Simulation summary

r2SCAN meta-GGA gives Ti3Fe4Si [P4/mmm] an enthalpy of formation of -0.3 eV per atom.

r2SCAN meta-GGA predicts that CaY3Co2 [P3m1] has an enthalpy of formation of 0.0 eV per atom.

r2SCAN meta-GGA predicts that HBO2 [P2_1, monoclinic] has an enthalpy of formation of -2.0 eV per atom. In experiments on HBO2 (III, orthorhombic, Pnma), the formation enthalpy is -188.5 kcal/mol, or -2.044 eV/atom (single crystal, 298 K, solution calorimetry).

DFT (PBE) gives Cs3Ag3Sb2 [R-3m] an enthalpy of formation of -0.4 eV per atom.

r2SCAN meta-GGA predicts that Mg4Ru3B5 (magnesium ruthenium boride) [C2, monoclinic] has an enthalpy of formation of 0.0 eV per atom.

r2SCAN meta-GGA gives the Pt-In-Al compound PtInAl [Cmce, orthorhombic] an enthalpy of formation of -0.7 eV per atom.

r2SCAN meta-GGA predicts that Si2N2Te [Cmc21] has an enthalpy of formation of -0.7 eV per atom.

r2SCAN meta-GGA predicts that the Ba-Ni compound Ba2Ni3 [P-3m1, trigonal] has an enthalpy of formation of 0.0 eV per atom.

HSE06 hybrid DFT predicts that TlCuSe [Pnma] has an enthalpy of formation of -0.4 eV per atom. Experimentally, TlCuSe (P4/nmm) has a formation enthalpy of -81.37 kJ/mol, or -0.2811 eV/atom (298 K, EMF).

r2SCAN meta-GGA predicts that Li2Se2O5 [C2, monoclinic] has an enthalpy of formation of -1.3 eV per atom. As measured, Li2Se2O5 (phase not stated) has a formation enthalpy of -1310.9 kJ/mol (298 K, solution calorimetry).

r2SCAN+rVV10 gives RaCaGe (radium calcium germanide) [P4/nmm, tetragonal] an enthalpy of formation of -0.7 eV per atom.

r2SCAN+rVV10 predicts that HgScI5 (mercury scandium iodide) [I-4, tetragonal] has an enthalpy of formation of -0.9 eV per atom.